HSE06 on r2SCAN+rVV10 geometries predicts that the 180° ferroelectric domain wall parallel to (010) in the polar orthorhombic (Pca2_1) phase of Hf<sub>0.500</sub>Zr<sub>0.500</sub>O<sub>2</sub> (phase flip of the tetragonal pattern, polar layers coincident across the wall, Pbca-like local stacking, a single random decoration of 168 lattice sites) (remark: not checked against measurements) has a σ<sub>DW</sub> of -11 mJ/m². r2SCAN on r2SCAN+rVV10 geometries gives the 180° domain wall on (010) in polar orthorhombic (Pca21) Zr0.964Si0.036O2 (with the tetragonal pattern reversed and the polar layers in register, which is locally Pbca, one random arrangement of 168 sites) (remark: not checked against measurements; a lower form on the path isn't counted) a σ<sub>DW</sub> of 21 mJ/m². HSE06 on r2SCAN+rVV10 geometries gives the 180° domain wall on (010) in polar orthorhombic (Pca21) Hf0.982Si0.018O2 (with the tetragonal pattern reversed and the polar layers in register, which is locally Pbca, one random arrangement of 168 sites) (remark: not checked against measurements) a σ<sub>DW</sub> of -11 mJ/m².